Calculated properties

crystal	space group	functional	remark	result	expt.
tetragonal YbBe2N2	I4/mcm	DFT-r2SCAN	-	shear modulus 66 GPa; Young's modulus of elasticity 170 GPa	-
corundum-type Ga2O3	-	DFT-HSE06	-	computed E_gap 4.64 eV	band gap = 5.1 eV (α, corundum)
rhombohedral GeSb2Se4	R3m	DFT-HSE06	-	computed direct band gap 0.32 eV; computed band gap in the presence of spin-orbit coupling 0.11 eV	-
monoclinic LiPr2TaO6	P21/c	DFT-HSE06	4f levels left out	computed E_gap 5.52 eV	-
tetragonal BaAu2SnSe4 (100) surface	P422	DFT-r2SCAN	-	surface energy σ 0.23 J/m^2	-
cubic LiRh3Cu4In8	Pm-3m	DFT-r2SCAN	-	shear modulus 29 GPa; Young's modulus of elasticity 79 GPa	-
orthorhombic Cd4TeSe3	Pmm2	r2SCAN+rVV10	-	average volume per atom 29.8 A^3/atom	-
trigonal KLa2AsSe2	P-3m1	r2SCAN+rVV10	-	calculated density 4.90 g/cc; formation energy ΔE_cp relative to the most competing phases 4 meV atom⁻¹; E_coh 4.98 eV per atom	-